DFT results

Calculations on an O atom (bonded to 3 In and 1 Zn; 3.21 Å from the defect) at an O vacancy with one H 4.2 Å away (charge -1; as H on metal; the missing O was bonded to 2 In and 2 Ga; the metals nearest to the vacant site are In at 1.6 Å, Zn at 1.8 Å, Ga at 1.9 Å, Ga at 3.1 Å and Ga at 3.6 Å) in a-In–Ga–Zn–O with cation ratio In:Ga:Zn = 2:3:1 with LAK on r²SCAN geometries (remark: such values missed their lab check; a learned potential made the glass; it may ionize in a larger cell; metals trap two of the electrons, and in HSE06 such forms are almost never as stable as charge +1) yield a quadrupole coupling C_Q of ¹⁷O of -1.46 MHz.
Calculations on the reaction GeH3SiH3(g) → GeH3* + SiH3* (dissociative adsorption; GeH3 goes to the Si adatom and SiH3 to the Si rest atom) at an adatom and the nearest rest atom (bare Si and bare Si) on clean Si(111)-2x2, adatom model (1.54 nm² supercell) with RPBE//r²SCAN+rVV10 (remark: r2SCAN+rVV10 missed its lab check on barriers) yield an activation barrier (from the adsorbed state) of 0.48 eV, a transition-state energy (relative to the separated reactants) of 0.66 eV, a reverse barrier of 2.16 eV and an overall barrier (largest rise from any state to a later one) of 0.66 eV.
With HSE06, we obtain for Mo on Al's site in wurtzite AlN (P63mc) (charge -1, spin 2, about C1 symmetry, nucleus: N with 3 Al at 1.86 Å and 1 Mo at 2.12 Å, 2.12 Å from the atom with the most spin) an isotropic ¹⁴N hyperfine coupling a of -1.67 MHz, an axial ¹⁴N hyperfine coupling b (A∥ = a + 2b) of -0.77 MHz, a quadrupole coupling eQVzz/h of ¹⁴N of 0.63 MHz, a field-gradient asymmetry η of 0.12, a net spin on the atom (in its Voronoi cell) of 0.123 electrons and a net s spin on the atom (in its PAW sphere) of -0.002 electrons.
Calculations on the ligand transfer F* + SiCl4 → Cl* + SiFCl3, which hands Cl to a top In atom (originally bonded to 6 F; already with 2 Cl in place of as many F) on (01-12) facet of InF3 (1.17 nm² supercell) with rev-vdW-DF2//r²SCAN+rVV10 (remark: not checked against measurements) yield an adsorption energy before reaction (negative if bound) of -0.32 eV.
Calculations on an N atom (in C4H12N2Sn; bonded to 2 C and Sn; one of 2 alike) of the adsorbed product of the step O-H* + O-Sn(NMe2)3* → (O)2Sn(NMe2)2* + HNMe2 (earlier: Sn(NMe2)4 binds at O-H and loses NMe2 as HNMe2) on hydroxylated β-Ga2O3(010), with 5.8 terminal OH and 5.8 bridging OH per nm² (coverage 0.73 per nm²) with PBEsol ΔSCF on r²SCAN+rVV10 geometries (remark: not checked against measurements; the product may have lower forms) yield a core-level N 1s binding-energy shift (relative to N bonded to 2 C and Sn in gaseous Sn(NMe2)4) of -1.05 eV.
Calculations on one CH4 molecule in vitreous TiSi2O6 (guest in the most stable position of one cell, its centre 3.2 Å from the nearest atom of the empty glass, nearest guest–host pair H–O at 2.72 Å) with r²SCAN on r²SCAN+rVV10 geometries (remark: not checked against measurements; a learned potential made the glass) yield a solution energy (from the free gas, negative if bound) of -0.12 eV.
Calculations on N incorporated on the P sublattice paired with Mg incorporated on the Ga sublattice in 3C-gallium phosphide (charge -1, atom: N with 3 Ga at 2.00 Å and 1 Mg at 2.11 Å, part of the defect) with PBEsol ΔSCF on r²SCAN geometries (remark: such values missed their lab check; one k-point can split like atoms by about 0.3 eV) yield a core-level N 1s binding-energy shift (relative to N on P's site at charge 0) of -0.74 eV.
Calculations on the reactant-side complex (gas-phase insertion, RuF5 + SiCl2 → Ru(SiCl2F)F4) (S = 3/2) with ωB97X-D3(BJ) yield a Ru-F distance (bond that the reaction breaks) of 2.05 Å, a Ru-F Mayer bond order (bond that the reaction breaks) of 0.36, a Ru-Si distance (bond that the reaction forms) of 3.23 Å, a Ru-Si Mayer bond order (bond that the reaction forms) of 0.05, a Si-F distance (bond that the reaction forms) of 1.79 Å and a Si-F Mayer bond order (bond that the reaction forms) of 0.63.
Calculations on the gas-phase oxidative addition Ir(EtCp)(CO) + SiH2Cl2 → IrH(SiHCl2)(EtCp)(CO) with PW6B95-D3(BJ)//ωB97X-D3(BJ) (remark: the same calculation in ωB97M-V missed its lab check on activation energies; part of the path wasn't followed, so the barrier may be higher; a lower saddle may exist; strong spin-orbit coupling is left out) yield a transition-state enthalpy at 298 K (relative to the separated reactants, triplet path) of -11.8 kJ/mol.
With r²SCAN+rVV10, we obtain for wurtzite GaN with Ca on 16.7% of the cation sites and Hf on 16.7% of the cation sites ((0001) film at +2% biaxial strain, one quasi-random Ga32Ca8Hf8N48 cell, uniform polarization reversal through the layered hexagonal structure) (remark: not checked against measurements) a switching barrier of 249.9 meV per formula unit, an energy of the reversed state relative to the start, with the dopants left in place of -2.4 meV per formula unit and a spontaneous polarization (half the charge switched along c) of 104.1 μC/cm².
With r²SCAN+rVV10 on rescaled rev-vdW-DF2 geometries, we obtain for ε-TaN(10-11), N termination, with F in a subsurface interstitial site (1.2 fluorine atoms per nm², in the most stable of the sites lying up to 2.15 Å under the surface) (remark: the same calculation in rev-vdW-DF2 missed its lab check on pure metals; metastable, as a structure with a displaced host atom lies lower) an absorption energy (F taken from gaseous HF minus ½ H2, negative if exothermic) of 1.45 eV and an energy relative to F on the surface of 4.04 eV.
With RPBE//rev-vdW-DF2, we obtain for the reaction SiI2OCH(CH3)2* → CH3CH(CH3)O* + SiI2* on Si/Ti-terminated C54-TiSi2(131) (axes a < b < c) (remark: not checked against measurements) a reaction energy (each species adsorbed separately) of -0.46 eV.
Calculations on a freestanding 0.89-nm-thick (001)-oriented thin film of orthorhombic AlCu3 (Pmmn, no. 59) ([100] transport at 300 K, Al/Cu termination on both sides with the cut 0.77 Å above the next Cu layer, 8 atomic layers, axes chosen so that a is shorter than b) with r2SCAN (remark: not checked against measurements) yield a ballistic conductance per width (Fermi level shifted by -0.2 eV) of 10.2 G₀/nm, a ballistic conductance per width (Fermi level shifted by -0.1 eV) of 9.57 G₀/nm, a ballistic conductance per width (Fermi level shifted by +0.1 eV) of 9.13 G₀/nm and a ballistic conductance per width (Fermi level shifted by +0.2 eV) of 9.29 G₀/nm.
With HSE06, we obtain for an O vacancy in the interfacial region between Al2O3 and the In-terminated InP(001) substrate (4.6 Å into the amorphous Al2O3 from interface 1, the upper cation-terminated (001) face of InP against Al2O3, at a site bonded to 3 Al) (remark: one site in one model; one charge is only metastable; a charge may be bound only by the small cell; a lower structure may be missing; this method missed its lab check) a transition level above valence band of InP (+2/+1) of 2.82 eV, a transition level below conduction band of InP (+2/+1) of -1.50 eV, a transition level above valence band of amorphous Al2O3 (+2/+1) of 4.33 eV, a transition level below conduction band of amorphous Al2O3 (+2/+1) of 1.11 eV, a transition level above valence band of InP (+2/0) of 2.67 eV and a transition level below conduction band of InP (+2/0) of -1.35 eV.
With r2SCAN, we obtain for the Cl-decorated Σ5 (310)[001] symmetric tilt grain boundary in bcc W (on W sites, solute coverage 1.26 atoms/nm²) a shortest Cl-W distance of 2.35 Å, a Bader charge of the Cl solute of -0.80 e and an expansion normal to the boundary, relative to the clean one of 0.02 Å.
With PBEsol ΔSCF on r²SCAN+rVV10 geometries, we obtain for a surface C atom (bonded to 3 H, and to C of the adsorbate; 0.2 Å above the adsorbate-free surface's top heavy atom) beside reacted CO (turned into C2H3O (with CH3 from the slab, on O)) on SiO2(101) (α-cristobalite, 4.9 OCH3 nm⁻²) (at a coverage of 0.61/nm²) (remark: its lab check passed, but had no case like this; other products may be lower) a core-level C 1s binding energy (from the vacuum level of the adsorbate-free surface, calibrated to one measured line) of 289.83 eV.